r2SCAN+rVV10 predicts that lanthanum-doped Hf₀.₇₅Zr₀.₂₅O₂ in the polar Pca2_1 phase, La on 6.25% of cation sites with compensating V_O on 1.56% of O sites (stress-free, one quasi-random Hf23Zr7La2O63 cell) has a mean La bond length of 2.390 Å.
RPBE//rev-vdW-DF2 gives the reaction IrF6* → IrF5* + F* on Si-terminated IrSi(011) (axes b < a < c) precovered with 7.6 CH3 per nm² (1.57 nm² cell) (remark: the layer rearranges into a higher form than its reference, and a lower one may exist) an energy barrier for the surface reaction from the adsorbed initial state of 0.53 eV.
optB86b-vdW on r2SCAN geometries predicts that gold diffusion by exchange with a vacancy in VN (P6̄m2) (on V's site, paired with a vacancy of V, rich limits set by the pure elements or spontaneous vacancies, ignoring other compounds) (remark: the same calculation in r2SCAN missed its lab check; a structure wasn't relaxed in its final electronic state; diffusion in real samples may be far faster) has a Q with thermal equilibrium vacancies (V-rich limit) of 7.05 eV and a Q with thermal equilibrium vacancies (N-rich limit) of 4.32 eV.
r²SCAN predicts that ZnTe (space group F-43m) doped with 2.8×10²⁰ cm⁻³ P occupying 1.56% of the Te sublattice (periodic array of neutral dopants, at the undoped r2SCAN+rVV10 lattice, no spin-orbit coupling) (remark: not checked against measurements) has an E_VBM − EF of the pure host at equal hole concentration with a homogeneous compensating background charge of 0.102 eV.
PBEsol ΔSCF on r2SCAN+rVV10 geometries gives a surface Zn atom (bonded to 2 F and O, and to Cl of the adsorbate; 1.2 Å below the adsorbate-free surface's top heavy atom) beside reacted TaCl5 (split into Cl4Ta (on F, O and Zn) and Cl (on Zn)) on wurtzite ZnO(101̄0) bearing 11.9 F per nm² after fluorination (coverage 0.75 per nm²) (remark: its lab check passed, but had no case like this; the surface is metastable, as it has a lower form; its calibration, in a metal, may not carry over; other products may be lower) a Zn 2p3/2 binding energy (referenced to the vacuum level of the adsorbate-free surface, calibrated to one measured line) of 1028.13 eV.
PBEsol on r2SCAN+rVV10 geometries gives a periodic (001) heterostructure of alternating SrZrO₃ and BaZrO₃ perovskite layers (1 and 1 cation planes in turn, stress-free, space group P21/m, pseudocubic axes a ≤ b) (remark: not checked against measurements; its symmetry isn't settled) an average strontium Born charge along a of 2.48 e, an average Born effective charge of Sr along the b axis of 2.58 e, an average dynamical effective charge of strontium in the c direction of 2.61 e, an average barium Born charge along a of 2.61 e, an average Born effective charge of Ba along the b axis of 2.81 e and an average dynamical effective charge of barium in the c direction of 2.62 e.
DD-r2SCAN predicts that O on As's site next to interstitial H in zinc-blende GaAs (F-43m) (net spin 0 μB at charge +2 and 1 μB at charge +1) (remark: one charge is never the lowest (negative U); such values missed their lab check) has an E(q = +2, Req of q = +1) − E(q = +2, Req of q = +2) of 0.54 eV and an E(q = +1, Req of q = +2) − E(q = +1, Req of q = +1) of 0.56 eV.
PBEsol ΔSCF on r2SCAN+rVV10 geometries gives an O atom (in C4H10AlO; bonded to C and Al, and to La of the surface; accepting 2 H bonds from O) of the adsorbed product of the step O-H* + AlMe2(OiPr) → O-AlMe(OiPr)* + CH4 on hydroxylated hexagonal La₂O₃(0001) with a surface OH concentration of 10.0 × 10¹⁴ cm⁻² (coverage 0.83 per nm²) (remark: not checked against measurements; one of several forms of this termination; the surface is metastable, as it has a lower form; the product may have lower forms; a little less sure, as it converged slowly) an O 1s core-level shift with respect to O bound to C and Al in gaseous dimethylaluminum isopropoxide of -1.80 eV.
rev-vdW-DF2 predicts that the band of the O-H stretch of weakly hydrogen-bonded OH bonded to Si (the lower in wavenumber of 2 such; 2 modes per cell) at the reacting site before the step O-H* + SiMe2(NMe2)2 → O-SiMe(NMe2)2* + CH4 on (101)-oriented alpha-cristobalite SiO₂ with 4.9 Q3 Si-OH surface sites per nm² (1.6 nm² cell) (remark: not checked against measurements) has an infrared intensity per cell for polarization perpendicular to the surface of 33 km/mol.
optB88-vdW//rev-vdW-DF2 predicts that the reaction Si2H6* → 2 SiH3* on Co/Si-terminated CoSi(100) precovered with 13.7 Si per nm² (1.17 nm² cell) (remark: not checked against measurements) has a ΔEr (each adsorbed species calculated separately) of -1.29 eV.
r2SCAN with semicore states predicts that an O atom (bonded to 3 In and 1 Zn at 2.08 to 2.23 Å) in amorphous oxide of In and Zn in the atomic ratio 1:3 (defect-free, quenched sample 6) (remark: such values missed their lab check; a learned potential made the glass) has a ¹⁷O NMR quadrupolar coupling parameter C_Q of -2.01 MHz.
GGA-PBEsol predicts that Mg at the Σ13 (510)[001] symmetric tilt grain boundary in fcc Al (one solute atom per 1.22 nm²) (remark: the same calculation in r2SCAN missed its lab check) has a min E_seg vs. substitutional solute in bulk Al (E_seg < 0: segregation favored) of -0.54 eV.